## hydroxylated m-HfO2(-111) slab with 2.3 singly coordinated and 2.3 bridge-bonded OH groups per nm² of surface, surface O atom (bonded to 2 H and Hf; donating an H bond to O; 0.1 Å above the adsorbate-free surface's top heavy atom) beside reacted HI (split into I (on Hf) and H (on O)), adsorbed at a surface density of 0.76 × 10¹⁴ per cm²
r2SCAN+rVV10 results
remark: other products may be lower
shortest O–H bond length: 0.96 Å
distance from O to its farthest bonded H neighbor: 1.00 Å
O–Hf bond length: 2.24 Å
H-to-acceptor separation in the H bond donated to oxygen: 1.70 Å

## hydroxylated wurtzite ZnO(0001), with 5.6 bridging OH per nm², surface O atom (bonded to 2 H and Zn; donating 2 H bonds to O; 0.6 Å above the adsorbate-free surface's top heavy atom) beside reacted EtOH (split into C2H5O (on Zn) and H (on O)), coverage 0.92 per nm²
r2SCAN+rVV10 results
remark: the slab has an unscreened polarization field; other products may be lower
shortest O–H bond length: 0.99 Å
distance from O to its farthest bonded H neighbor: 1.03 Å
O–Zn bond length: 2.03 Å
d_min(H···O) as H-bond donor: 1.52 Å